DFT results

Formula	Case	Method	Remark	Quadrupole coupling C_Q of ¹⁷O [MHz]
a-In-Zn-O (cation ratio In:Zn = 2:1)	O atom (bonded to 2 In and 1 Zn; 3.87 Å from the defect) at interstitial H (charge -1; as H on metal; nearest metals In at 1.8 Å, In at 2.0 Å, Zn at 2.9 Å, Zn at 3.1 Å and In at 3.4 Å)	HSE06 on r2SCAN geometries	such values missed their lab check; a learned potential made the glass; usually not the lowest form at this charge	3.91
a-In-Ga-O (cation ratio In:Ga = 1:1)	O atom (bonded to 3 Ga; 3.03 Å from the defect) at an O vacancy (charge 0; the missing O was bonded to 3 Ga; nearest metals Ga at 1.5 Å, Ga at 1.6 Å, Ga at 2.4 Å, In at 3.4 Å and Ga at 3.4 Å)	HSE06 on r2SCAN geometries	such values missed their lab check; a learned potential made the glass	5.45
amorphous phase of In-Ga-Zn-O with 1:1:4 cation stoichiometry	O atom (bonded to 4 Zn; 2.82 Å from the defect) at an O vacancy (charge 0; the missing O was bonded to 1 In, 1 Ga and 2 Zn; nearest metals Ga at 1.6 Å, Zn at 1.7 Å, In at 2.1 Å, Zn at 2.6 Å and Ga at 3.3 Å)	LAK on r2SCAN geometries	such values missed their lab check; a learned potential made the glass	2.60
a-Ga-Zn-O (cation ratio Ga:Zn = 1:1)	O atom (bonded to 1 Ga and 3 Zn at 1.88 to 2.16 Å), defect-free, quenched sample 7	LAK on r2SCAN geometries	such values missed their lab check; a learned potential made the glass	-1.75